Computed values

At the r2SCAN level, an additional C atom in a-W4N (in one cell, at the most stable site, with nearby atoms W 2.14, W 2.14, W 2.17, W 2.26, W 2.29, W 2.42, W 2.43 Å away) (remark: a learned potential made the glass) shows a lowest of the three normal-mode frequencies of carbon in a rigid host of 416 1/cm, a median of the three carbon vibration frequencies in the frozen-host approximation of 594 1/cm and a C vib. freq. (highest of 3, fixed host) of 635 1/cm.